When the (100) surface plane of tetragonal BaPt2Zn4 (P42/mnm) (thickness t = 3.9 Å) is calculated with r²SCAN+D3(BJ), the DOS near E_F (about ±0.2 eV) is 0.231 states/eV per atom.
We ran HSE06 on the (001) surface of Ni2Cu (C2/c) (8.1 Å film) (remark: doubtful: the cells may be in different spin or electronic states, so their differences needn't come from the stated change) and found that its DOS near E_F (about ±0.2 eV) is 0.214 states/eV per atom, its spin polarisation near the Fermi level is 19.57 % and its max. atomic spin moment m_s is 0.971 μ_B.
We ran mTASK on tetragonal ZrTa2Al4 (I4/mmm) and found that its DOS near E_F (about ±0.2 eV) is 0.249 states/eV per atom.
We ran LDA on the (100) surface plane of orthorhombic Ag4Cu (Cmcm) (thickness t = 4.0 Å) (remark: doubtful) and found that its DOS near E_F (about ±0.2 eV) is 0.414 states/eV per atom.
We ran HSE06 on hexagonal IrGa2 (P-62m) and found that its DOS near E_F (about ±0.2 eV) is 0.191 states/eV per atom.
When the (100) surface plane of tetragonal Ti3Ag (P4/nmm) (thickness t = 4.3 Å) is calculated with PBEsol (remark: doubtful: the cell's symmetry or starting geometry may have kept it from a lower structure), the DOS near E_F (about ±0.2 eV) is 1.404 states/eV per atom.
When monoclinic Sc2Cu2Zn3 (C2/m) is calculated with LDA, the DOS near E_F (about ±0.2 eV) is 0.623 states/eV per atom.
When the (11-20) surface plane of Hf2AlC MAX phase (thickness t = 8.1 Å) is calculated with HSEsol, the DOS near E_F (about ±0.2 eV) is 0.509 states/eV per atom.